Simulation summary

We ran HSE on Ga-site Sr (Sr$_{\mathrm{Ga}}$) in β-Ga$_2$O$_3$ [C2/m] (charge +2, spin 3/2, on the Ga site with 6 O at a mean 2.00 Å, about Cs symmetry, nucleus: Sr with 7 O at 2.33 to 2.76 Å, part of the defect, 2.38 Å from the atom with the most spin) (remark: a lower, rearranged state exists; a state with opposed spins is lower; the ground state is unsure) and found that its nuclear quadrupole coupling constant of ⁸⁷Sr is -39.8 MHz, its η$_Q$ is 0.06, its net unpaired spin inside the atomic Voronoi polyhedron is 0.018 electrons, its l = 0 projected spin population in the atom's PAW sphere is 0.002 electrons, its N$_p$↑ − N$_p$↓ in the atom's PAW sphere is 0.013 electrons and its d-projected spin magnetization within the atom's PAW sphere is 0.006 electrons. We ran HSE on Hf-site Ta complexed with Hf-site Sr (Ta$_{\mathrm{Hf}}$–Sr$_{\mathrm{Hf}}$) in ferroelectric orthorhombic HfO$_2$ (charge 0, spin 1/2, about C1 symmetry, nucleus: Sr with 8 O at 2.31 to 3.05 Å, part of the defect, 2.32 Å from the atom with the most spin) (remark: this charge is never the stable one; the electron may be partly the host's own; the sign means little, as η is near 1) and found that its nuclear quadrupole coupling constant of ⁸⁷Sr is -40.9 MHz and its η$_Q$ is 0.97.